Calculated properties

Formula	Space group	Case	Theory	Remark	Result	observed
Ca2ZrTiO6	P4/mmm, tetragonal	-	rigid-ion Morse (force field)	-	elastic stiffness coefficient c44 79.65 GPa; Poisson's ratio νH in the Hill approximation 0.264; longitudinal sound velocity vl (polycrystalline) 8.801 km s⁻¹; polycrystalline transverse sound velocity 4.987 km s⁻¹; Debye temperature derived from elastic moduli 705.0 K	-
LuGa3	Pm-3m, cubic	-	BLYP	-	elastic stiffness coefficient c44 19.27 GPa; Poisson's ratio νH in the Hill approximation 0.321; longitudinal sound velocity vl (polycrystalline) 3.178 km s⁻¹; polycrystalline transverse sound velocity 1.633 km s⁻¹; Debye temperature derived from elastic moduli 199.8 K	Debye temperature 187 K (AuCu3 type, single crystal, Bloch-Grüneisen fit to resistivity)
In2TeSe	R3m, rhombohedral	-	MACE-MPA-0+D3(BJ) (machine-learned potential)	-	elastic stiffness coefficient c44 7.56 GPa; Poisson's ratio νH in the Hill approximation 0.294	-
Li4AgInSn2	R-3m, rhombohedral	-	PET-OMat-S (machine-learned potential)	-	elastic stiffness coefficient c44 12.33 GPa	-
body-centered tetragonal Sn	I4/mmm, tetragonal	-	PBEsol	-	elastic stiffness coefficient c44 23.76 GPa	-
hexagonal close-packed Al	-	-	EAM (force field)	-	elastic stiffness coefficient c44 24.80 GPa; Poisson's ratio νH in the Hill approximation 0.330; longitudinal sound velocity vl (polycrystalline) 6.786 km s⁻¹; polycrystalline transverse sound velocity 3.417 km s⁻¹; Debye temperature derived from elastic moduli 445.6 K	Al (Fm-3m): longitudinal speed of sound 6420 m/s, or 6.42 km/s (298 K, rolled), transverse speed of sound 3.1 km/s (torsion wave in bar), Debye temperature 385 K (calorimetric, Debye fit near T = 0.3 theta); Al (phase not stated): Poisson's ratio 0.34 (polycrystal, 73 K, annealed)
In4GaAs5	R3m	-	PET-MAD-S 1.6 (machine-learned potential)	-	elastic stiffness coefficient c44 23.48 GPa	-
CSi9	I-4m2	-	PET-OMAD-S (machine-learned potential)	-	elastic stiffness coefficient c44 68.21 GPa	-
YScN2	P4/mmm, tetragonal	-	SevenNet-0 (machine-learned potential)	-	elastic stiffness coefficient c44 102.0 GPa; Poisson's ratio νH in the Hill approximation 0.274; longitudinal sound velocity vl (polycrystalline) 7.965 km s⁻¹; polycrystalline transverse sound velocity 4.446 km s⁻¹; Debye temperature derived from elastic moduli 622.1 K	-
Hf2GeSiO8	I-4, tetragonal	-	MACE-MPA-0 (machine-learned potential)	-	elastic stiffness coefficient c44 76.54 GPa; Poisson's ratio νH in the Hill approximation 0.311; longitudinal sound velocity vl (polycrystalline) 6.669 km s⁻¹; polycrystalline transverse sound velocity 3.494 km s⁻¹; Debye temperature derived from elastic moduli 535.5 K	-
Cs2LiInCl6	P4/mmm, tetragonal	-	PET-OMat-S (machine-learned potential)	-	elastic stiffness coefficient c44 9.19 GPa	-
HfSi3C4	R3m, rhombohedral	-	GFN1-xTB (tight binding)	doubtful: the cell is unstable against strain in DFT	elastic stiffness coefficient c44 10.43 GPa; Poisson's ratio νH in the Hill approximation 0.369	-
Hg2ZnTe3	P3m1, trigonal	-	PBEsol	doubtful: the k-mesh, or the interpolation on it, may be too coarse	elastic stiffness coefficient c44 14.54 GPa; Poisson's ratio νH in the Hill approximation 0.349; longitudinal sound velocity vl (polycrystalline) 2.956 km s⁻¹; polycrystalline transverse sound velocity 1.425 km s⁻¹; Debye temperature derived from elastic moduli 149.7 K	-
GaB2P3	P3m1	-	PET-MAD-S 1.6 (machine-learned potential)	-	elastic stiffness coefficient c44 90.02 GPa	-
Pt3Zn	Pm-3m, cubic	at the lattice parameters of Pt3Sn	PBE	-	elastic stiffness coefficient c44 49.81 GPa; Poisson's ratio νH in the Hill approximation 0.341; longitudinal sound velocity vl (polycrystalline) 3.217 km s⁻¹; polycrystalline transverse sound velocity 1.580 km s⁻¹; Debye temperature derived from elastic moduli 205.5 K	-
Ba2MnFeO6	P4/mmm, tetragonal	-	PET-OMat-S (machine-learned potential)	-	elastic stiffness coefficient c44 88.61 GPa; Poisson's ratio νH in the Hill approximation 0.227; longitudinal sound velocity vl (polycrystalline) 5.873 km s⁻¹; polycrystalline transverse sound velocity 3.490 km s⁻¹; Debye temperature derived from elastic moduli 488.9 K	-
YScBi2O6	R3, rhombohedral	-	MACE-MPA-0 (machine-learned potential)	-	elastic stiffness coefficient c44 49.37 GPa; Poisson's ratio νH in the Hill approximation 0.344; longitudinal sound velocity vl (polycrystalline) 5.132 km s⁻¹; polycrystalline transverse sound velocity 2.501 km s⁻¹; Debye temperature derived from elastic moduli 337.6 K	-
PtCu2Al3	P4/mmm	-	PET-OMat-S (machine-learned potential)	-	elastic stiffness coefficient c44 76.11 GPa; Poisson's ratio νH in the Hill approximation 0.403	-
TaWAl6	P4/mmm, tetragonal	-	EAM (force field)	-	elastic stiffness coefficient c44 48.46 GPa	-
ZrCu2Cd	Fm-3m, cubic	-	PBE	-	elastic stiffness coefficient c44 72.94 GPa; Poisson's ratio νH in the Hill approximation 0.307; longitudinal sound velocity vl (polycrystalline) 4.673 km s⁻¹; polycrystalline transverse sound velocity 2.467 km s⁻¹; Debye temperature derived from elastic moduli 322.4 K	-
HgZnS2	P3m1, trigonal	-	PET-OMAD-S (machine-learned potential)	-	elastic stiffness coefficient c44 20.42 GPa; Poisson's ratio νH in the Hill approximation 0.347; longitudinal sound velocity vl (polycrystalline) 3.902 km s⁻¹; polycrystalline transverse sound velocity 1.889 km s⁻¹; Debye temperature derived from elastic moduli 225.3 K	-
Ge3Si3N8	R-3m	-	SevenNet-0 (machine-learned potential)	-	elastic stiffness coefficient c44 134.8 GPa; Poisson's ratio νH in the Hill approximation 0.259; HV (empirical estimate) 23.17 GPa; longitudinal sound velocity vl (polycrystalline) 9.477 km s⁻¹; polycrystalline transverse sound velocity 5.408 km s⁻¹; Debye temperature derived from elastic moduli 848.9 K	-
KNbS3	R3m, rhombohedral	-	r2SCAN	-	elastic stiffness coefficient c44 1.76 GPa	-
HfVTiN3	P3m1, trigonal	-	MACE-MPA-0 (machine-learned potential)	-	elastic stiffness coefficient c44 140.6 GPa; Poisson's ratio νH in the Hill approximation 0.277; longitudinal sound velocity vl (polycrystalline) 6.852 km s⁻¹; polycrystalline transverse sound velocity 3.803 km s⁻¹; Debye temperature derived from elastic moduli 585.4 K	-